Simulation summary

crystal	system	method	remark	result
Sc-substituted m-phase HfO2 (P21/c) with a Sc cation fraction of 6.25% and a compensating O-vacancy fraction of 1.56%	clamped to the polar phase's (111) plane at -2% biaxial strain, in its own lowest orientation, one quasi-random Hf30Sc2O63 cell	HSE06 on r2SCAN+rVV10 geometries	not checked against measurements; the monoclinic phase is strongly distorted	calculated band gap (counting any defect levels) 5.4 eV
Pca2₁ HfO2 with 3.12% Sc on cation sites and 1.56% F on anion sites	stress-free, one quasi-random Hf31ScO63F cell	DFT-PBEsol	not checked against measurements	calculated band gap (counting any defect levels) 4.3 eV
wurtzite AlN with Lu on 16.7% of the cation sites	(0001) film at -2% biaxial strain, one quasi-random Al40Lu8N48 cell	HSE06 on r2SCAN+rVV10 geometries	this method missed its lab check	calculated band gap (counting any defect levels) 5.0 eV
Pbcn-phase HfO2 supercell with substitutional doping of 12.5 La per 100 cations and 6.25 F per 100 anions	stress-free, one quasi-random Hf28La4O60F4 cell	DFT (r2SCAN)	not checked against measurements	calculated band gap (counting any defect levels) 5.2 eV
polar orthorhombic (Pca21) ZrO2 with Ge on 12.5% of the cation sites, with the dopants clustered on neighbouring sites	stress-free, Zr28Ge4O64 cell, uniform polarization reversal through the tetragonal structure	HSE06 on r2SCAN+rVV10 geometries	-	calculated band gap (at the transition state) 5.3 eV
polar o-Hf0.5Zr0.5O2 with 12.5% of the cations replaced by La and 3.12% of the O sites left vacant as compensation	stress-free, one quasi-random Hf14Zr14La4O62 cell	r2SCAN+rVV10	not checked against measurements	calculated band gap (counting any defect levels) 4.2 eV
polar o-HfO2 with 6.25% of the cations replaced by Er and 1.56% of the O sites left vacant as compensation	(001) film at -2% biaxial strain, one quasi-random Hf30Er2O63 cell	r2SCAN+rVV10	not checked against measurements; 4f levels left out	calculated band gap (counting any defect levels) 3.8 eV
wurtzite AlN with 4.17% Zn and 2.08% V on the cation sublattice	stress-free, one quasi-random Al45Zn2VN48 cell, uniform polarization reversal through the layered hexagonal structure	HSE06 on r2SCAN+rVV10 geometries	-	calculated band gap (at the transition state) 1.7 eV
wurtzite-type Ga0.75Sc0.25N with boron substituted on 4.17% of the cation sites	stress-free, one quasi-random Ga34Sc12B2N48 cell	hybrid DFT (HSE06)	this method missed its lab check	calculated band gap (counting any defect levels) 3.7 eV
tetragonal (P42/nmc) ZrO2 with uncompensated vacancies on 3.12% of the O sites	clamped to the polar phase's (111) plane at +2% biaxial strain, in its own lowest orientation, Zr32O62 cell	HSE06 on r2SCAN+rVV10 geometries	not checked against measurements	calculated band gap (counting any defect levels) 1.9 eV
180° wall with an (010) wall plane in the polar o-phase (Pca2_1) of ZrO2	with the tetragonal pattern reversed and the polar layers shifted by half a cell, strained across the polar axis by +3% along a and 0% along b	HSE06 on r2SCAN+rVV10 geometries	not checked against measurements	calculated band gap (of a single domain, on the supercell's k-mesh) 5.5 eV; calculated band gap (with the walls, on the supercell's k-mesh) 5.3 eV; valence band edge relative to a single domain's 0.09 eV; conduction band edge relative to a single domain's -0.11 eV
antipolar o-HfO2 (Pbca) with Si substituted at 6.25% of the cation sites	clamped to the polar phase's (001) plane at 0% biaxial strain, in its own lowest orientation, one quasi-random Hf30Si2O64 cell	HSE06 on r2SCAN+rVV10 geometries	not checked against measurements	calculated band gap (counting any defect levels) 5.5 eV
polar orthorhombic (Pca21) HfO2 with Lu on 12.5% of the cation sites and Ta on 12.5% of the cation sites	stress-free, one quasi-random Hf24Lu4Ta4O64 cell	HSE06 on r2SCAN+rVV10 geometries	not checked against measurements	calculated band gap (counting any defect levels) 5.2 eV
180° polarization domain wall on (21-30) in wurtzite-structure SiC	an IDB* with a kink every 2½ cells, whose step moves those kinks, at +2% biaxial strain across the polar axis	HSE06 on r2SCAN+rVV10 geometries	not checked against measurements; small changes of the gap are unreliable	calculated band gap (of a single domain, on the supercell's k-mesh) 3.4 eV; calculated band gap (with the walls, on the supercell's k-mesh) 3.3 eV; valence band edge relative to a single domain's 0.11 eV; conduction band edge relative to a single domain's 0.06 eV
monoclinic (P21/c) HfO2 with Al on 6.25% of the cation sites and compensating vacancies on 1.56% of the O sites	clamped to the polar phase's (001) plane at -2% biaxial strain, in its own lowest orientation, one quasi-random Hf30Al2O63 cell	HSE06 on r2SCAN+rVV10 geometries	not checked against measurements	calculated band gap (counting any defect levels) 5.6 eV
La-substituted m-phase ZrO2 (P21/c) with a La cation fraction of 12.5% and a compensating O-vacancy fraction of 3.12%	clamped to the polar phase's (111) plane at +2% biaxial strain, in its own lowest orientation, one quasi-random Zr28La4O62 cell	r2SCAN+rVV10	not checked against measurements	calculated band gap (counting any defect levels) 4.0 eV